First-principles data

crystal & case & theory & remark & isotropic ²⁷Al HFCC [MHz] & ²⁷Al dipolar hyperfine coupling b (A∥ = a_iso + 2b) [MHz] \\
\hline
wurtzite aluminum nitride & Cr dopant on an Al site (Cr_Al), charge 0, spin 3/2, about Cs symmetry, nucleus: Al with 4 N at 1.89 to 1.90 Å, 3.13 Å from the atom with the most spin & DD-PBE0 on HSE06 geometries & the isotropic part lacks core polarization & 4.10 & 0.69 \\